OH-covered Cu2O(100) (5.6 bridging OH per nm²), a model for native Cu oxide, reaction Ru(EtCp)2 → Ru(EtCp)* + EtCp* (Ru(EtCp)2 = bis(ethylcyclopentadienyl)ruthenium), slab cell with a surface area of 1.43 nm² by r2SCAN+rVV10 (remark: this method missed its lab check on barriers; the saddle may be that of another motion) => transition-state energy relative to the adsorbed state 3.21 eV, ΔE‡ relative to the separated reactants 2.10 eV
Si2N2O glass, reaction Si-O + H2O → Si-OH + H-O of one molecule with one Si-O bond, single typical site: bond length 1.64 Å, Si under attack with 1 O and 3 N neighbors, departing O with 2 Si neighbors and a bond angle of 114° by r2SCAN+rVV10 (remark: barely checked against measurements; a learned potential made the glass; other bonds change too; probably about 0.2 eV too low, to judge by coupled cluster on molecules; includes the molecule's move from another atom, where it may react more easily; the attacked bond doesn't fully break) => E_TS − E(lowest state of the molecule beside the bond) 2.13 eV
(0001)-oriented beta-Si3N4 with surface concentrations of 6.0 NH2/nm2 and 6.0 NH/nm2, reaction N-H* + SiMe3(NHSiMe3) → N-SiMe2(NHSiMe3)* + CH4 (first ligand exchange), lateral cell size 1.50 nm² by HSE06-D3(BJ)//r2SCAN+rVV10 with a ωB97M-V cluster correction (remark: r2SCAN+rVV10 missed its lab check on barriers) => barrier height ΔE‡ referenced to the adsorbed reactant state 2.39 eV, saddle-point energy relative to the reactant asymptote 1.71 eV, backward activation energy from the adsorbed product complex 3.33 eV, overall energy barrier including desorption (largest rise from any state to a subsequent one) 2.39 eV
amorphous SiO2 with 4.1 OH per nm², reaction C6H15OSi* + H* → C6H16OSi at a full inhibitor layer of (tert-butyl)(dimethylamino)dimethylsilane (bound by SiMe2(tBu)(NMe2) + H* → SiC6H15* + C2H7N; 2.1 per nm²), 1.45 nm² cell by HSE06-D3(BJ)//r2SCAN+rVV10 (remark: r2SCAN+rVV10 missed its lab check on layers' densities and losses; one patch of a glass that a learned potential made; the products lie above the transition state; the slab has a lower form) => activation energy E_a 1.42 eV
bare TiN(100) surface, reaction Mo(C6H6)2 → C12H11Mo* + H* (by C-H scission, on the surface's metal atoms) at a full inhibitor layer of aniline (bound by aniline → C6H6N* + ½ H2; 4.5 per nm²), slab cell with a surface area of 1.78 nm² by rev-vdW-DF2//r2SCAN+rVV10 (remark: not checked against measurements; a spectator ligand has slipped on or left its metal) => transition-state energy relative to the adsorbed state 4.39 eV
clean stepped Si(001)-2×1 with rebonded SB steps, reaction SiHCl3(g) → SiCl3* + H* (dissociative adsorption) at the two atoms of the upper terrace's last dimer (bare Si and bare Si), lateral cell area of 4.73 nm² by HSE06-D3(BJ)//r2SCAN+rVV10 (remark: r2SCAN+rVV10 missed its lab check on barriers; the steps were kept buckled, though a level form with spins is lower in some methods) => forward reaction barrier from the adsorbed state 0.45 eV, ΔE_TS with reactants at infinite separation as reference -0.17 eV, reverse barrier height E_b,rev 2.35 eV, maximum uphill energy along the reaction pathway, from any state to any later one 0.45 eV
bare Cu(111) slab, reaction CHO2* + H2 → HCOOH + H* at a full inhibitor layer of HCOOH (bound by HCOOH → CHO2* + ½ H2; 6.7 per nm²), slab cell with a surface area of 1.48 nm² by r2SCAN+rVV10 (remark: this method missed its lab check on layers' densities and losses) => transition-state energy relative to the adsorbed state 0.58 eV, ΔE‡ relative to the separated reactants 0.48 eV, reaction energy to the adsorbed products, relative to the separated reactants -0.50 eV, E(separated products) − E(separated reactants) 0.57 eV, by-product desorption energy 1.08 eV
InP(110) surface without adsorbates, reaction Mg(C5H5)2(g) → MgC5H5* + C5H5* (dissociative adsorption; MgC5H5 goes to the P atom and C5H5 to the In atom) at two bonded surface atoms (bare In and bare P), lateral cell area of 1.47 nm² by RPBE//r2SCAN+rVV10 (remark: r2SCAN+rVV10 missed its lab check on barriers; a higher saddle may lie on the way; the saddle covers only part of the step; the saddle may be that of another motion) => forward reaction barrier from the adsorbed state 0.87 eV, ΔE_TS with reactants at infinite separation as reference 1.06 eV, reverse barrier (from the adsorbed state) 0.77 eV, maximum uphill energy along the reaction pathway, from any state to any later one 1.06 eV
clean Ge(111)-2×2 adatom surface, reaction AsH3(g) → AsH2* + H* (dissociative adsorption; AsH2 goes to the Ge adatom and H to the Ge rest atom) at an adatom and the nearest rest atom (bare Ge and bare Ge), lateral cell area of 1.66 nm² by HSE06-D3(BJ)//r2SCAN+rVV10 (remark: r2SCAN+rVV10 missed its lab check on barriers) => forward reaction barrier from the adsorbed state 0.39 eV, ΔE_TS with reactants at infinite separation as reference -0.01 eV, reverse barrier height E_b,rev 1.26 eV, maximum uphill energy along the reaction pathway, from any state to any later one 0.39 eV
H/Si(001)-(2×1), reaction Si3H8(g) + H* → Si2H5* + SiH4(g) (exchange with a surface group; the molecule's Si atom gives one of its own H atoms to the leaving group, and takes the surface's) at a surface Ge atom next to Ge, lateral cell area of 2.36 nm² by r2SCAN+rVV10 (remark: not checked against measurements) => forward reaction barrier from the adsorbed state 1.80 eV, ΔE_TS with reactants at infinite separation as reference 1.37 eV, backward barrier from the adsorbed products 2.08 eV, overall energy barrier including desorption (largest rise from any state to a later one) 1.80 eV
bare Ag(111), reaction SiMe3(NMe2) → SiMe3* + NMe2* (dissociative adsorption), 1.15 nm² cell by RPBE//r2SCAN+rVV10 (remark: r2SCAN+rVV10 missed its lab check on barriers) => forward reaction barrier from the adsorbed state 2.61 eV, ΔE_TS with reactants at infinite separation as reference 3.24 eV, reverse barrier height E_b,rev 0.85 eV, maximum uphill energy along the reaction pathway, from any state to any later one 3.24 eV
fluorinated α-Al2O3(0001), θ(F) = 10.2 nm⁻², ligand transfer F* + Hacac → acac* + HF, which hands acac to a top Al atom (originally bonded to 2 O and 2 F), A = 1.37 nm² per surface cell by rev-vdW-DF2//r2SCAN+rVV10 (remark: r2SCAN+rVV10 missed its lab check on barriers; the starting site has a lower form) => intrinsic barrier from the adsorbed state 0.73 eV, saddle-point energy relative to the separated reactants -0.86 eV, backward barrier from the adsorbed product state 0.61 eV
amorphous MoO3 with 4.1 OH per nm² (a model of molybdenum's native oxide), reaction Hf(NO3)4 → Hf(NO3)3* + NO3*, 1.46 nm² cell by rev-vdW-DF2//r2SCAN+rVV10 (remark: r2SCAN+rVV10 missed its lab check on barriers; a higher saddle may lie on the way; an unconfirmed saddle; one patch of a glass that a learned potential made) => transition-state energy relative to the adsorbed state 1.30 eV, ΔE‡ relative to the separated reactants 0.33 eV
bare rutile TiO2(110), reaction HfCl4 → HfCl3* + Cl* (dissociative adsorption), lateral cell area of 1.15 nm² by rev-vdW-DF2//r2SCAN+rVV10 (remark: r2SCAN+rVV10 missed its lab check on barriers; sensitive to the slab's thickness) => forward reaction barrier from the adsorbed state 0.26 eV, ΔE_TS with reactants at infinite separation as reference -1.54 eV, reverse barrier height E_b,rev 0.02 eV, maximum uphill energy along the reaction pathway, from any state to any later one 0.26 eV